Simulation summary

Within PET-OMat-S (machine-learned potential), Zr<sub>2</sub>Ru<sub>3</sub>NiSiGe<sub>2</sub> (Pm) is found to have a formation energy of -0.57 eV/atom.
Within r2SCAN, a (10-10)-oriented surface of Fe<sub>6</sub>Ge<sub>2</sub>P (P-62m) (21.8 Å slab) is found to have a mean distance to the nearest neighbour of 2.340 Å, a distance between the film's outermost nuclei of 20.83 Å and a shortest distance between two atoms of 2.206 Å.
Within r2SCAN, Cu<sub>Ti</sub><sup>×</sup> (next to 8 Al and 4 Ti) in Ti<sub>5</sub>Cu<sub>2</sub>Al<sub>3</sub> (P-1) (30 atoms per supercell) is found to have a density of states within about 0.4 eV of the Fermi level of 0.837 states/eV per atom.
Within HSE06, a (001)-oriented surface of HfTiGe (I4/mmm) (22.1 Å slab) is found to have a theoretical band gap of 0.00 eV.